Z-phase TaCrN in P4/nmm was studied in mBEEF, where its volume equals 10.8 Å³/atom.